DFT results

Formula; Method; Shortest distance across [Å]; Interface dipole [eV]
bcc W(111)/Ag3AsS4(010) interface; r2SCAN+rVV10; 2.28; -1.29
TmTl(100)/4H SiC(11-20) interface; r2SCAN+rVV10; 2.34; -1.87
In(110)/ScNbO4(11-1) interface; r2SCAN+rVV10; 2.32; 0.06
tetragonal MoO2(100)/MgTa2O6(101) interface; r2SCAN+rVV10; 1.89; 1.22